We ran HSE06 on a substitutional Al impurity neighboring a Ni interstitial in Si-I (net spin 1 μB at charge 0 and 0 μB at charge -1) and found that its (0/-1) acceptor level above the valence band is 0.72 eV and its (0/-1) acceptor level below the conduction band is 0.42 eV.

When the elementary step CH3CH2OH* ⟶ CH3CHOH* + H* on a Ru(0001) surface precovered with 2,4-dimethylpentadienyl (C7H11) at 1.3 nm⁻² (1.59 nm² cell, dmpd: 2,4-dimethylpentadienyl) is calculated with rev-vdW-DF2 (remark: this method missed its lab check on clean surfaces' barriers; the clean surface's cell may differ in width), the TS energy shift, covered minus clean surface, gas-referenced is 0.18 eV.

When InN:O (P6₃mc) with [O] = 4.5×10²⁰ cm⁻³ (1.39% of N sites) (periodic array of neutral dopants, at the undoped r2SCAN lattice) is calculated with r2SCAN (remark: not checked against measurements), the mean linear eigenstrain of the cell is 0.052 %, the strain along the c axis if the cell were allowed to relax is 0.077 %, the stress-free strain perpendicular to c is 0.040 % and the fractional lattice constant change divided by dopant number density is 1.17 Å^3.

When Ni replacing Sb in rhombohedral Sb2Te3 [R-3m, #166] is calculated with r2SCAN+rVV10, the nickel Bader net charge at a total defect charge of -1 is 0.45 e and the nickel Bader net charge at a total defect charge of -3 is -0.04 e.

We ran DD-PBE0 on r2SCAN geometries on an added Ni atom in a-HfAl2O5 (mean over cells' lowest sites) (remark: not checked against measurements; a learned potential made the glass) and found that its (+3/+2) triple donor level above the valence band is 1.16 eV, its (+2/+1) double donor level above the valence band is 4.23 eV and its (+1/-1) transition level above the valence band is 5.20 eV.

When an added Be atom in a-SiN:H (H content 20 at.%) (charge +1, Fermi level at mid-gap, mean over cells' lowest sites) is calculated with DD-PBE0 on r2SCAN geometries (remark: not checked against measurements; the glass is a bond-switching model; an electronic state is unsure; the glass settled further in some cells; the guest binds to a flaw of the glass in some cells), the incorporation energy relative to an isolated Be atom is -3.52 eV.

When Zr replacing Si neighboring a vacant O site in alpha-quartz SiO2 [P3221, #154] (net spin 0 μB at charge 0 and 1 μB at charge -1) is calculated with DD-r2SCAN, the (0/-1) acceptor level above the valence band is 8.45 eV and the (0/-1) acceptor level below the conduction band is 2.13 eV.

We ran r2SCAN on Nb replacing Zr neighboring Sr replacing Zr in baddeleyite (ZrO2) (in its lowest form at each charge) (remark: the pair may not be bound; not checked against measurements) and found that its relaxation volume at charge -3, Fermi level at the top of the valence band is 17.1 Å^3 and its ΔV_rel (q = -3, E_F = E_C) is 16.8 Å^3.

When the reaction H2* → 2 H* on Al-terminated Al3Ti(110) precovered with 8.6 I per nm² (1.4 nm² cell) is calculated with harmonic transition-state theory on RPBE//rev-vdW-DF2 (remark: the surface itself rearranges; the layer rearranges into a lower form than its reference; an adsorbed state may be short-lived; the layer has a lower arrangement that the search missed; counts from the reactant's rearranged layer; the top may be too high, as its layer is in a higher form than the reactant's; the search may have missed a lower arrangement of the layer; may include a further rebuilding of the surface; a lower path may have been missed; DFT didn't follow the whole path), the log10 of the reverse rate coefficient in s⁻¹ per surface site at 300 °C, for unit coverages of the reacting species is -2.6.

We ran harmonic transition-state theory on RPBE//rev-vdW-DF2 on the reaction Cu(iPr-amd)* → Cu* + iPr-amd* on Al/Cu-terminated η2-CuAl(001) (axes b < c < a) (iPr-amd: N,N'-diisopropylacetamidinate) and found that its 200 °C forward rate constant, log10(k/s⁻¹) is 2.2, its 300 °C forward rate constant, log10(k/s⁻¹) is 4.0, its 400 °C forward rate constant, log10(k/s⁻¹) is 5.3, its log10 of the reverse rate coefficient in s⁻¹ per surface site at 300 °C, for unit coverages of the reacting species is 2.3 and its log10 of the reactive sticking probability at 300 °C is 0.0.

When F added to a regular As-As bond near the interface of Al2O3 on the As-terminated (001) face of GaAs (1.0 Å into the GaAs from interface 1, the upper As-terminated (001) face of GaAs against Al2O3) is calculated with HISS (remark: one site in one model; one charge is only metastable; the passivant doesn't stay bonded at the defect; the defect moves or rebonds away from this site; the same calculation in HSE06 missed its lab check), the +1/0 CTL relative to the GaAs VBM is -0.55 eV.

When the reaction In(CH3COO)3* → In vacancy + In(CH3COO)3(g) at a top In atom (originally bonded to 3 O and 3 F) on surface-fluorinated bixbyite In2O3(111) (F coverage: 3.4 atoms/nm²) (1.78 nm² cell) is calculated with ωB97M-V//r2SCAN+rVV10 (remark: not checked against measurements; a state may be metastable), the E_des of the etch product is 5.82 eV.

We ran RPBE//rev-vdW-DF2 on the reaction Al(CH3)3Cl* + ZrCpCl2* → Zr(CH3)CpCl2* + Al(CH3)2Cl* on Al-terminated D023-ZrAl3(110) (remark: this method puts whole depositions too far uphill) and found that its reaction energy with each species adsorbed separately is 0.27 eV.

When wurtzite ZnO with Li on 16.7% of the cation sites and Al on 16.7% of the cation sites (stress-free, one quasi-random Zn32Li8Al8O48 cell, uniform polarization reversal through the layered hexagonal structure) is calculated with r2SCAN+rVV10, the average volume per cation in the transition-state structure is 21.48 Å^3, the lattice parameter ratio c/a of the transition-state structure is 1.311 and the calculated energy gap (at the transition state) is 1.5 eV.

We ran transition-state theory on HSE06-D3(BJ)//r2SCAN+rVV10 on the ligand transfer F* + Si(CH3)4 → CH3* + SiF(CH3)3, which hands CH3 to a top Y atom (originally bonded to 8 F) on YF3(010) (1.66 nm² cell) (remark: r2SCAN+rVV10 missed its lab check on barriers) and found that its log10 of the gas-surface reaction rate per open site in s⁻¹ at 1 Torr and 150 °C, gas phase as the initial state is -21.9, its log10 of the gas-surface reaction rate per open site in s⁻¹ at 1 Torr and 250 °C, gas phase as the initial state is -17.6, its log10 of the gas-surface reaction rate per open site in s⁻¹ at 1 Torr and 350 °C, gas phase as the initial state is -14.7, its log10 of the rate constant (s⁻¹) from the adsorbed state at 150 °C is -15.9, its log10 of the rate constant (s⁻¹) from the adsorbed state at 250 °C is -10.7 and its log10 of the rate constant (s⁻¹) from the adsorbed state at 350 °C is -7.2.

When TMSCl adsorbed on the clean Cu(110) surface (coverage 0.93 per nm², intact) is calculated with rev-vdW-DF2 (remark: the same calculation in r2SCAN+rVV10 missed its lab check), the energy of adsorption, negative when adsorption is favorable is -0.57 eV.